SiO₂(101) (α-cristobalite, 4.9 single silanols/nm²), band of the Mo-H stretch of MoH bonded to three Cl and O (one mode per cell) at the reacting site after the step O-MoCl4* + SiH4 → O-MoHCl3* + SiH3Cl (earlier: MoCl5 binds at O-H and loses Cl as HCl), 1.6 nm² cell; r2SCAN+rVV10 (remark: the product may have lower forms); average length of the bonds undergoing the stretching vibration 1.663 Å